First-principles data

Compound	Space group	Case	Method	Remark	Result
Hf1 Ir1 Ni1 Pt1	Pmmm	gallium substituting for platinum, 1 in every 8 substituted	optPBE-vdW	-	average DOS within approximately ±0.4 eV of the Fermi level 0.558 states/eV per atom; net spin magnetic moment per cell 0.020 Bohr magnetons; max. atomic spin moment m_s 0.002 Bohr magnetons
ordered Ge₀.₂₅Si₀.₇₅	Pmmn	-	DSH	-	calculated largest energy gap near the Fermi level 1.111 eV; calculated energy of the lowest unoccupied state relative to the highest occupied state 1.111 eV
Pt3B	P6322	P substituting for B, 1 in 6	r2SCAN meta-GGA	doubtful	energy of substitution -0.01 eV
In4GaAlN6	P3	neutral N vacancy (next to 1 Al and 3 In), 36-atom cell, from the pure elements	HSE06 hybrid DFT	doubtful: it includes the strain energy of another functional's geometry	ΔE_f 2.24 eV
N12 P6 S1 Zn4	I4̄3m	tin substituting for phosphorus, 1 in every 12 substituted	DFT (PBEsol)	-	net spin magnetic moment per cell 1 Bohr magnetons; max. atomic spin moment m_s 0.060 Bohr magnetons
Ca1 O2 Zn1	Pnma	neutral calcium vacancy, simulation box of 32 atoms	DD-RSH-CAM	doubtful: the moment doesn't fit the electron count, so bands are partly filled on this k-mesh	calculated largest energy gap near the Fermi level 2.869 eV; calculated energy of the lowest unoccupied state relative to the highest occupied state 0.000 eV; net spin magnetic moment per cell 1 Bohr magnetons; max. atomic spin moment m_s 0.392 Bohr magnetons
Al2 O7 Rb2 Sb2	P3̄m1	fluorine substituting for oxygen (5-fold site), 1 in every 14 substituted	DFT (PBEsol)	-	net spin magnetic moment per cell 1 Bohr magnetons
MgCdZnSe3	P3m1	(11-20) surface, 4.2 Å film	HSE06 hybrid DFT	-	calculated minimum vertical band gap 3.354 eV
KLiCu2Br4	I222	(001) surface, 4.2 Å film	HSE12s	-	CBM depth below vacuum 2.33 eV
Mo1 Nb5 Ti2	I4/mmm	-	PET-OMat-S (machine-learned potential)	-	ΔH_f 0.01 eV atom⁻¹
Au2 Cu3 Pt2	P1̄	zinc substituting for gold, 1 in every 8 substituted	DFT (PBEsol)	-	average DOS within approximately ±0.4 eV of the Fermi level 0.428 states/eV per atom
ordered NbNiGe₀.₅Si₀.₅	P4mm	-	AM05	-	average DOS within approximately ±0.4 eV of the Fermi level 0.706 states/eV per atom
Sr4Ca3Zn2	C2/m	(010) surface, 6.3 Å film	r2SCAN meta-GGA	-	average DOS within approximately ±0.2 eV of the Fermi level 1.054 states/eV per atom
As2 Cu1 Y1	I4/mmm	(100)-oriented surface, t_film = 3.9 Å	r2SCAN meta-GGA	-	surface energy per unit area 1.01 J m-2
Pt1 Rh1 V1 W1	Pmmm	copper substituting for platinum, 1 in every 8 substituted	DFT (PBEsol)	-	energy of substitution 1.55 eV
ordered PbS₀.₅Se₀.₅	P4/nmm	neutral selenium antisite on the lead site (next to 5 S and 1 Se), vs. pure elements, 32 atoms/cell	r2SCAN meta-GGA	-	ΔE_f 3.04 eV
Cd7 S5 Se2	I4̄m2	antimony substituting for selenium, 1 in every 4 substituted	DFT (PBEsol)	-	calculated largest energy gap near the Fermi level 0.212 eV; calculated energy of the lowest unoccupied state relative to the highest occupied state 0.000 eV
Pd3 V1	Pm3̄m	(111)-oriented surface, t_film = 4.4 Å	PBEsol+DMFT	-	largest persistent d-electron local moment in the paramagnet 2.068 Bohr magnetons; maximum instantaneous local moment of a d shell 2.653 Bohr magnetons
Ge1 O8 Zr3	I4̄2m	cobalt substituting for germanium, 1 in every 4 substituted	r2SCAN meta-GGA	-	net spin magnetic moment per cell 5 Bohr magnetons; max. atomic spin moment m_s 3.154 Bohr magnetons
V5Mo2	C2/m	-	DFT (PBEsol)	-	atomic volume 13.6 Å^3/atom
ordered Ge₀.₅Si₀.₅O₂	Cmmm	-	HSE06 hybrid DFT	-	calculated largest energy gap near the Fermi level 5.293 eV; calculated energy of the lowest unoccupied state relative to the highest occupied state 5.293 eV
Ba2 Fe1 La1 O6	Fm3̄m	-	DFT (PBEsol)	not the ground state	max. atomic spin moment m_s 2.320 Bohr magnetons
C5 Nb1 Ta2 V2	R3̄m	-	DFT (PBEsol)	-	average DOS within approximately ±0.4 eV of the Fermi level 0.415 states/eV per atom
As2 Mo1 Ta1	P3̄m1	-	r2SCAN meta-GGA	-	calculated VBM–CBM gap 0.00 eV